Calculated properties

compound; space group; method; formation energy [eV per atom]
Cs2SrSnCl6 (cesium strontium tin chloride); Fm-3m; r2SCAN; -2.1